Simulation summary

We ran GGA-PBE on a two-dimensional structure of TiW2Se3Te3 (remark: doubtful: the cell and its end members may not have kept one structure) and found that its energy of mixing from TiSeTe and WSeTe as such sheets is 63.33 meV/atom.